Simulation summary

monoclinic CoGe, -1.6% equibiaxial strain in (001) by PET-OMat-S (machine-learned potential) => strain energy Es 6.072 meV/atom, average in-plane stress (tensile positive) -4.691 GPa
monoclinic ordered Zr0.25Ti1.75N in Cm, -1% equibiaxial strain in (001) by PW91 => volume per atom 12.8 A^3/atom
HfSO5 in Pnma by PBE => ΔEf -2.26 eV atom⁻¹
rhombohedral YInN2 in R-3m by PBEsol => second-order elastic constant C13 94.21 GPa, second-order elastic constant C33 300.6 GPa, second-order elastic constant C44 69.60 GPa, Poisson's ratio (Voigt–Reuss–Hill average) 0.286, longitudinal sound speed in the polycrystalline material 6.317 km/s, polycrystalline transverse sound velocity 3.459 km/s
trigonal Ru4Ir3 in P3m1, at 6 GPa by PBE => density of electronic states g(E) within roughly 0.4 eV on either side of the Fermi level 0.854 states/eV per atom
trigonal ordered In0.25Ga0.75Se0.75S0.25 in P3m1 by PBE => reciprocal of the direction-averaged inverse hole effective mass 0.202 m₀
monoclinic ordered Hf0.5Ti0.5RuO4 in P2/m, uniaxially strained by +2.4% along [100] by r2SCAN => maximum first-shell Ti–neighbour separation r_max 2.000 Å, average transverse strain -0.961 %
hexagonal Si3Sb4 in P6_3/m, uniaxially strained by +3% along [1-100] by PBEsol (remark: doubtful) => density of electronic states g(E) within roughly 0.4 eV on either side of the Fermi level 0.312 states/eV per atom
trigonal GeSi5C6 in P31m, -0.5% equibiaxial strain in (10-10) by LDA => theoretical VBM–CBM gap 2.26 eV
α-Bi2SeO5 in Aem2 by HSE06 => theoretical VBM–CBM gap 4.04 eV
monoclinic Ga4Al2SbPAs4 in C2, -1% equibiaxial strain in (001) by HSE06@PBE => theoretical Eg^dir 1.310 eV
monoclinic La8Fe4O17 in C2 by r2SCAN => maximum atom-resolved spin moment 3.960 μB